Computed values

Task: estimate the DFT-r2SCAN result for GePt6Y2 (P-3m1).
Answer: Y 4d partial density of states at the Fermi level per eV per Y atom 0.23, Pt 5d partial density of states at the Fermi level per eV per Pt atom 0.23, Ge 4s partial density of states at the Fermi level per eV per Ge atom 0.12 and Ge 4p partial density of states at the Fermi level per eV per Ge atom 0.21

Q: What does r²SCAN+U give for CsTiF4 (P4/nmm)?
A: The valence-band separation Ev1 − Ev2 within the VBM spin channel is 0.00 eV.